r2SCAN gives an H atom (neighbours In at 1.92 Å (which has 5 O), In at 2.17 Å (5 O); nearest O at 2.53 and 2.60 Å) at an O vacancy holding two H (charge 0; as two H on metals; the missing O was bonded to 2 In and 2 Zn; nearest metals Zn at 2.1 Å, In at 2.2 Å, Zn at 2.6 Å, In at 3.2 Å and Ga at 3.4 Å) in amorphous InGaZnO4 of low density (5.24 g/cm³) (remark: such values missed their lab check, which had only other elements; a learned potential made the glass; includes a lasting rearrangement of the glass) a ²H quadrupole coupling constant C_Q of 0.032 MHz and an EFG tensor asymmetry of 0.59.